{"compound": "Li2ZnSnS4", "space_group": "P-42c", "method": "MACE-MPA-0 (machine-learned potential)", "elastic constant C44 [GPa]": 31.26, "Poisson's ratio (Hill average)": 0.283, "longitudinal speed of sound in a polycrystal [km/s]": 4.608, "transverse speed of sound in a polycrystal [km/s]": 2.533, "elastic Debye temperature [K]": 301.2}
{"compound": "H6 La1 Rh1", "space_group": "R-3m", "method": "MACE-MPA-0 (machine-learned potential)", "elastic constant C44 [GPa]": 23.70, "Poisson's ratio (Hill average)": 0.284, "longitudinal speed of sound in a polycrystal [km/s]": 4.607, "transverse speed of sound in a polycrystal [km/s]": 2.530, "elastic Debye temperature [K]": 397.2}
{"compound": "Ru5 Ta4", "space_group": "I4/mmm", "method": "PET-OMat-S (machine-learned potential)", "elastic constant C44 [GPa]": 133.2, "Poisson's ratio (Hill average)": 0.334, "longitudinal speed of sound in a polycrystal [km/s]": 4.956, "transverse speed of sound in a polycrystal [km/s]": 2.477, "elastic Debye temperature [K]": 329.2}
{"compound": "BaGd2Se3", "space_group": "P-3m1", "system": "on the lattice of BaLa2Se3", "method": "PET-OMat-S (machine-learned potential)", "elastic constant C44 [GPa]": 31.25, "Poisson's ratio (Hill average)": 0.211, "longitudinal speed of sound in a polycrystal [km/s]": 3.263, "transverse speed of sound in a polycrystal [km/s]": 1.974, "elastic Debye temperature [K]": 206.9}
{"compound": "Co4 Pt1 Ti3", "space_group": "R-3m", "method": "PET-OMat-S (machine-learned potential)", "elastic constant C44 [GPa]": 52.84, "Poisson's ratio (Hill average)": 0.362, "longitudinal speed of sound in a polycrystal [km/s]": 5.287, "transverse speed of sound in a polycrystal [km/s]": 2.460, "elastic Debye temperature [K]": 351.4}
{"compound": "Co2 Cu1 Ru2", "space_group": "I4mm", "method": "r2SCAN meta-GGA", "remark": "doubtful", "elastic constant C44 [GPa]": 159.4, "Poisson's ratio (Hill average)": 0.304, "longitudinal speed of sound in a polycrystal [km/s]": 5.708, "transverse speed of sound in a polycrystal [km/s]": 3.029, "elastic Debye temperature [K]": 438.0}
{"compound": "In1 Pt2 Sc3", "space_group": "P4/mmm", "method": "PET-OMat-S (machine-learned potential)", "elastic constant C44 [GPa]": 49.63, "Poisson's ratio (Hill average)": 0.321, "longitudinal speed of sound in a polycrystal [km/s]": 4.128, "transverse speed of sound in a polycrystal [km/s]": 2.118, "elastic Debye temperature [K]": 261.7}
{"compound": "PtRuCu2Al6", "space_group": "P3m1", "method": "MACE-MPA-0 (machine-learned potential)", "elastic constant C44 [GPa]": 64.38, "Poisson's ratio (Hill average)": 0.277, "longitudinal speed of sound in a polycrystal [km/s]": 5.936, "transverse speed of sound in a polycrystal [km/s]": 3.297, "elastic Debye temperature [K]": 438.9}
{"compound": "Ru2PtGa3", "space_group": "P4/mmm", "method": "SevenNet-0 (machine-learned potential)", "elastic constant C44 [GPa]": 36.46, "Poisson's ratio (Hill average)": 0.414, "longitudinal speed of sound in a polycrystal [km/s]": 4.359, "transverse speed of sound in a polycrystal [km/s]": 1.673, "elastic Debye temperature [K]": 231.7}
{"compound": "Bi2 Ga1 In2 P1", "space_group": "I-4m2", "system": "constrained to the In2GaPSb2 lattice", "method": "r2SCAN meta-GGA", "elastic constant C44 [GPa]": 31.14, "Poisson's ratio (Hill average)": 0.325, "longitudinal speed of sound in a polycrystal [km/s]": 3.639, "transverse speed of sound in a polycrystal [km/s]": 1.853, "elastic Debye temperature [K]": 199.4}
{"compound": "Bi2 Cs2 In2 S1", "space_group": "I4/mmm", "method": "PET-MAD-S 1.6 (machine-learned potential)", "elastic constant C44 [GPa]": 0.70, "Poisson's ratio (Hill average)": 0.329}
{"compound": "Cs2 H6 Li1 Mn1", "space_group": "P-3m1", "method": "PET-OMat-S (machine-learned potential)", "elastic constant C44 [GPa]": 6.62, "Poisson's ratio (Hill average)": 0.237, "longitudinal speed of sound in a polycrystal [km/s]": 3.103, "transverse speed of sound in a polycrystal [km/s]": 1.821, "elastic Debye temperature [K]": 235.2}